Calculated properties

| compound | case | theory | remark | result |
|---|---|---|---|---|
| substitutional N at the O site in a-InGaZnO with In:Ga:Zn = 1:1:2 | averaged over sites | r2SCAN | a learned potential made the glass; not checked against measurements, and a related check on crystals missed; the RPA puts such levels lower in energy | charge-state transition level (1+/1−) under the CBM 0.83 eV |
| surface-bound Si2Cl6 on silicon-terminated NbSi2(10-12) | - | rev-vdW-DF2 | - | d(Cl–Si) in the adsorbate 2.05 Å; silicon–silicon bond length in the adsorbate 2.37 Å |